- hexagonal Cu7Zn2 (space group P-62m, hexagonal): PBEsol+D3(BJ) N(E) within ~0.4 eV of EF 0.285 states/eV per atom
- CaLaAuCu (space group F-43m): HSE03 N(E) within ~0.4 eV of EF 0.595 states/eV per atom
- orthorhombic HfCoSi (space group Pnma, orthorhombic), point defect W_Hf, 12.5% W: optPBE-vdW N(E) within ~0.4 eV of EF 0.657 states/eV per atom
- trigonal MgCuSi (space group P31m, trigonal): DFT-PBEsol N(E) within ~0.4 eV of EF 0.381 states/eV per atom
- monoclinic Sc2ZrTi3Mn2P4 (space group Cm, monoclinic): DFT (LDA) N(E) within ~0.4 eV of EF 0.710 states/eV per atom, spin polarization near the Fermi level 11.15 %, maximum spin magnetic moment on a single atom 3.276 μB
- LaNiGe (space group P63/mmc): DFT (LDA) N(E) within ~0.4 eV of EF 0.886 states/eV per atom
- hexagonal V2MoB6 (space group P6/mmm, hexagonal), point defect Mn_V, 1 in 6: r²SCAN+SOC N(E) within ~0.4 eV of EF 0.379 states/eV per atom, M_tot per cell 2.853 μB, maximum spin magnetic moment on a single atom 3.045 μB, maximum absolute site-resolved orbital moment m_orb 0.002 μB
- Ru3NiAl6 (space group Amm2), neutral Ru vacancy (next to 9 Al, 1 Ni and 4 Ru), 30-atom cell: DFT-PBEsol N(E) within ~0.4 eV of EF 0.377 states/eV per atom